r2SCAN on r2SCAN+rVV10 geometries gives a surface Ti atom (bonded to H and 8 Si, and to Si of the adsorbate; level with the adsorbate-free surface's top heavy atom) beside reacted SiH2Cl2 (split into SiH2 (on Si and Ti) and 2 × Cl (on Ti)) on clean C54-TiSi$_{2}$(001) slab (adsorbed at an areal density of 0.64/nm²) (remark: the thin slab distorts; the surface is metastable, as it has a lower form; other products may be lower) a Q$_{Bader}$ of Ti (ground state) of 1.28 e and a net Bader charge of the core-ionized titanium atom, core-hole charge included of 0.88 e. DFT-r2SCAN gives a Ti atom (bonded to 1 C at 2.20 Å, 2 O at 2.21 to 2.51 Å and 2 Al at 2.64 to 2.93 Å; 0.3 Å outside the electrode's outer plane) in a stack of Ti$_{3}$AlC(001)/m-HfO$_{2}$(001)/Ti$_{3}$AlC(001) stack (remark: one small model of the interface; the stack's own moments are left out) a topological (Bader) charge of Ti in the ground state of 1.19 e. r2SCAN on r2SCAN+rVV10 geometries gives a Ti atom (bonded to 4 O, and to N of the surface) of intact adsorbed Ti(OiPr)4 on β-Si$_{3}$N$_{4}$ (0001) facet functionalized with NH$_{2}$ at 6.0/nm² and NH at 6.0/nm² (adsorbed at an areal density of 0.67/nm²) (remark: less sure, as electrons probably drifted into a level that the hole pulls down) a net Bader charge of the core-ionized titanium atom, core-hole charge included of 2.03 e and an extra electrons in the adsorbate's Bader volumes with the core hole relative to the ground state (overestimate of charge transfer) of 0.17. r2SCAN on r2SCAN+rVV10 geometries predicts that a surface Ti atom (bonded to 5 N, and to F of the adsorbate; 0.1 Å above the adsorbate-free surface's top heavy atom) beside reacted hexafluorobutadiene (split into C4F5 (on Ti) and F (on Ti)) on bare, unpassivated (100) TiN (adsorbed at an areal density of 0.86/nm²) (remark: other products may be lower) has a Q$_{Bader}$ of Ti (ground state) of 2.05 e and a net Bader charge of the core-ionized titanium atom, core-hole charge included of 1.69 e. DFT-r2SCAN gives a pair of substitutional titanium (replacing aluminum) and interstitial fluorine atoms in copper dialuminide (space group I4/mcm) (θ phase structure, 96-site supercell, 1.90 Å apart, sharing no host neighbours, F beside 1 Al) (remark: leaves out electrons at density maxima between the atoms) a Ti Bader charge of 1.33 e and a F Bader charge of -0.92 e. DFT-r2SCAN predicts that a Ti atom (bonded to 3 O at 1.99 to 2.10 Å and 3 N at 2.10 to 2.21 Å; 4.0 Å from the defect's centre; 0.4 Å outside the electrode's outer plane) at Al on N's site (in the electrode's outer plane) in a stack of monoclinic HfO2(010) between TiN(001) electrodes with 7.5 more O per nm² (remark: one small model of the interface; includes a wider rearrangement of the stack; atoms move off their sites) has a topological (Bader) charge of Ti in the ground state of 2.13 e. DFT-r2SCAN predicts that an extra Ti atom in amorphous Cu50Ta50 (relaxed from the largest voids, mean over sites) (remark: a learned potential made the glass) has an atoms-in-molecules (AIM) charge on Ti at the saddle of the easiest diffusion jump of 1.01 e, a volume enclosed by the zero-flux surfaces around Ti at the lowest-barrier hop's saddle point of 11.1 Å3, an on-site magnetic moment of titanium at the saddle point of the lowest-activation-energy hop of 0.0 Bohr magnetons and a nearest-neighbor distance of Ti at the saddle point of the lowest-barrier hop of 2.41 Å. r2SCAN on r2SCAN+rVV10 geometries gives a Ti atom (bonded to 4 I, and to 3 O of the surface) of intact adsorbed TiI4 on hydroxylated (0001) surface of α-Al$_{2}$O$_{3}$ with a bridging OH density of 15.3 nm⁻² (adsorbed at an areal density of 0.73/nm²) a Q$_{Bader}$ of Ti (ground state) of 1.92 e. r2SCAN+rVV10 gives 1H-MoS$_{2}$ monolayer, free-standing, with one top-side S point vacancy and one Ti atom (adatom binding site reached from the lower side) a q$_{Bader}$(Ti) of 1.32 e, a Hirshfeld moment on Ti of 1.82 Bohr magnetons, a net spin moment of 4 Bohr magnetons, a minimum Ti–S distance of 2.38 Å and a minimum Ti–Mo distance of 2.98 Å. r2SCAN+rVV10 gives one titanium atom on a suspended hexagonal BN single layer with one nitrogen monovacancy (adsorption from the upper side, relaxed) a q$_{Bader}$(Ti) of 0.87 e, a Hirshfeld moment on Ti of 0.63 Bohr magnetons, a net spin moment of 1 Bohr magnetons and a minimum Ti–B distance of 2.16 Å. DFT-r2SCAN predicts that Ti substituting for Ta in amorphous Ta$_{50}$Si$_{20}$N$_{30}$ (site average) (remark: a learned potential made the glass) has a q$_{Bader}$(Ti) of 1.41 e, a QTAIM atomic volume of Ti of 10.2 Å3, a magnetic moment per Ti atom of 0.0 Bohr magnetons and a separation of the titanium atom from its closest neighbor of 2.06 Å. DFT-r2SCAN gives substitutional aluminum on the titanium site (AlTi) in tetragonal strontium titanium trioxide (charge -1, atom: Ti with 6 O at 1.90 to 2.05 Å, 3.8 Å from the defect) a QTAIM atomic charge of Ti in the ground state of 2.28 e and a change in Ti Bader charge relative to the perfect crystal of -0.01 e. r2SCAN on r2SCAN+rVV10 geometries predicts that a Ti atom (in Cl3Ti; bonded to 3 Cl, and to 2 O of the surface) of reacted TiCl4 (split into Cl3Ti (on Hf and O) and Cl (on Hf)) on clean monoclinic HfO$_{2}$(001) slab (adsorbed at an areal density of 0.95/nm²) (remark: the surface is metastable, as it has a lower form; other products may be lower; less sure, as electrons probably drifted into a level that the hole pulls down) has a net Bader charge of the core-ionized titanium atom, core-hole charge included of 1.85 e and an extra electrons in the adsorbate's Bader volumes with the core hole relative to the ground state (overestimate of charge transfer) of 0.66. DFT-r2SCAN predicts that Ti migration by the vacancy mechanism in NiAl (space group Pm-3m) (on Ni's site, paired with a vacancy of Ni) has a net atomic charge of Ti from Bader analysis, lowest-energy state of 0.84 e, a magnetic moment of the titanium atom in the minimum-energy configuration of 0.96 Bohr magnetons, a relaxation volume in the lowest-energy state of 6.5 Å3, a shortest Ti-Al distance in the lowest-energy state of 2.59 Å and a shortest Ti-Ni distance in the lowest-energy state of 2.82 Å. DFT-r2SCAN gives $\mathrm{Ti_{i}}$ migration in tantalum(III) nitride (space group P$\bar{6}$m2) a net atomic charge of Ti from Bader analysis, lowest-energy state of 1.19 e, a magnetic moment of the titanium atom in the minimum-energy configuration of 0.0 Bohr magnetons, a relaxation volume in the lowest-energy state of 26.8 Å3, a shortest Ti-N distance in the lowest-energy state of 1.90 Å and a shortest Ti-Ta distance in the lowest-energy state of 2.24 Å. r2SCAN+rVV10 gives one Ti atom on free-standing monolayer GaS with one S vacancy in the upper face (where it lands from below) a q$_{Bader}$(Ti) of 1.33 e, a Hirshfeld moment on Ti of 1.82 Bohr magnetons, a net spin moment of 2 Bohr magnetons and a minimum Ti–S distance of 2.40 Å. DFT-r2SCAN predicts that Ti substituting for W in amorphous WN (site average) (remark: a learned potential made the glass) has a q$_{Bader}$(Ti) of 1.73 e, a QTAIM atomic volume of Ti of 8.9 Å3, a magnetic moment per Ti atom of 0.0 Bohr magnetons and a separation of the titanium atom from its closest neighbor of 2.00 Å. r2SCAN on r2SCAN+rVV10 geometries gives a Ti atom (in Cl3Ti; bonded to 3 Cl, and to Ru of the surface) of the adsorbed product of the step TiCl4 → TiCl3* + Cl* on Ru(0001) (clean surface) (adsorbed at an areal density of 0.99/nm²) (remark: the product may have lower forms) a Q$_{Bader}$ of Ti (ground state) of 1.58 e, a net Bader charge of the core-ionized titanium atom, core-hole charge included of 1.25 e and an extra electrons in the adsorbate's Bader volumes with the core hole relative to the ground state (overestimate of charge transfer) of 1.21. DFT-r2SCAN gives Ti substituting for W at the (110) stacking fault in tungsten silicide (space group I4/mmm) (R = 1/4[1$\bar{1}$1]) a Bader charge on Ti at the site closest to the fault plane of 1.18 e, a shortest interatomic distance from Ti at the site adjacent to the fault plane (closest site) of 2.553 Å, a Bader charge of Ti far from the fault of 1.17 e, a distance between Ti and its closest neighboring atom, far from the fault of 2.578 Å and a relaxation volume far from the fault of 1.1 Å3. r2SCAN on r2SCAN+rVV10 geometries predicts that a Ti atom (in C6H18N3Ti; bonded to 3 N, and to 2 Mo of the surface) of the adsorbed product of the step Ti(NMe2)4 → Ti(NMe2)3* + NMe2* on Mo(110) (clean surface) (adsorbed at an areal density of 0.89/nm²) (remark: the product may have lower forms) has a Q$_{Bader}$ of Ti (ground state) of 1.62 e, a net Bader charge of the core-ionized titanium atom, core-hole charge included of 1.21 e and an extra electrons in the adsorbate's Bader volumes with the core hole relative to the ground state (overestimate of charge transfer) of 1.22. DFT-r2SCAN predicts that a Ti atom (bonded to 6 N at 2.11 to 2.14 Å; 4.3 Å into the electrode from the electrode's outer plane) in a stack of TiN(001)/a-Ta$_{2}$O$_{5}$/TiN(001) stack with 5.2 extra O atoms per nm² (remark: one small model of the interface) has a topological (Bader) charge of Ti in the ground state of 1.82 e. r2SCAN on r2SCAN+rVV10 geometries predicts that a surface Ti atom (bonded to 6 O; 1.5 Å below the adsorbate-free surface's top heavy atom) beside the adsorbed product of the step O-H* + TiCl4 → O-TiCl3* + HCl on hydroxylated anatase TiO$_{2}$(001) surface (4.7 terminal OH/nm²) (adsorbed at an areal density of 0.78/nm²) (remark: the real surface's full reconstruction is left out; the product may have lower forms) has a Q$_{Bader}$ of Ti (ground state) of 2.31 e. r2SCAN (VASP) gives substitutional Ti on the Al site at the (111) intrinsic stacking fault in aluminium (space group Fm$\bar{3}$m) a Bader charge on Ti at the site closest to the fault plane of 1.0 e, a distance from Ti on the site closest to the fault plane to its nearest Al neighbor of 2.788 Å, a distance of the Ti atom from its nominal position when occupying the site nearest the fault plane of 0.09 Å, a Bader charge of Ti far from the fault of 1.0 e, a distance from Ti to its nearest Al neighbor in the bulk-like region far from the fault of 2.809 Å and an off-center displacement of Ti far from the fault of 0.00 Å.